First-principles data

According to DFT-r2SCAN, As2 Cs2 K1 La1 (Ibam, orthorhombic) has an E<sub>f</sub> of -0.90 eV/atom. At the r2SCAN+rVV10 level, lithium borocarbide (P6<sub>3</sub>/mmc, hexagonal) shows an E<sub>f</sub> of -0.45 eV/atom. According to DFT-HSE06, K1 S2 Sb1 (C2/c, monoclinic) has an E<sub>f</sub> of -0.80 eV/atom. According to DFT-r2SCAN, Cu3Au2O6 (C2) has an E<sub>f</sub> of -0.46 eV/atom. According to DFT-PBEsol, Mg2B2O5 (P-1) has an E<sub>f</sub> of -2.68 eV/atom. At the DFT-r2SCAN level, Lu2Mn2Si2C (C2/m) shows an E<sub>f</sub> of -0.64 eV/atom. At the DFT-r2SCAN level, LiV4O5 (C2/m) shows an E<sub>f</sub> of -2.38 eV/atom. According to DFT-PBE, Ge1 O6 Zr2 (P-1, triclinic) has an E<sub>f</sub> of -2.79 eV/atom. According to HSEsol, Cs2CdZnAs2 (P-6m2) has an E<sub>f</sub> of -0.46 eV/atom. At the DFT-r2SCAN level, Au1 In1 Mg1 (Pnma, orthorhombic) shows an E<sub>f</sub> of -0.41 eV/atom. At the r2SCAN+rVV10 level, PbBiO2I (C2/m) shows an E<sub>f</sub> of -1.24 eV/atom. According to DFT-PBE, Ge1 La1 Rh1 (P4/nmm, tetragonal) has an E<sub>f</sub> of -0.76 eV/atom.